DFT results

cubic diamond (C), Ag substitutional, charge -2, spin 1/2, about Cs symmetry, nucleus: C with 4 C at 1.52 to 1.55 Å, 2.32 Å from the atom with the most spin, mean of 2 alike by hybrid DFT (HSE06) -> carbon-13 contact hyperfine coupling 33.7 MHz, dipolar ¹³C hyperfine coupling constant T (A∥ = a_iso + 2T) 3.24 MHz, net spin within the atom's Voronoi cell 0.028 electrons, atomic s spin population ρs (PAW sphere) 0.005 electrons, spin-up minus spin-down p occupation in the atom's PAW sphere 0.016 electrons
4H-SiC (No. 186), Ti substitutional on Si neighboring the N interstitial, 4H polytype, charge 0, spin 1/2, on the quasi-cubic site of Si, about Cs symmetry, nucleus: C with 4 Si at 1.85 to 1.90 Å, 2.56 Å from the atom with the most spin, mean of 2 alike by PBEsol on HSE06 geometries -> carbon-13 contact hyperfine coupling 17.1 MHz, dipolar ¹³C hyperfine coupling constant T (A∥ = a_iso + 2T) 3.60 MHz, net spin within the atom's Voronoi cell 0.033 electrons